With DFT (r2SCAN), we obtain for an ordered alloy with germanium at a site fraction x = 1/8 on the silicon sublattice of silicon in Fd-3m (charge-neutral Si7Ge cell with P-43m symmetry) (remark: good to about 1 Å³) a misfit volume per Ge solute atom with respect to the pure host of 2.3 Å³.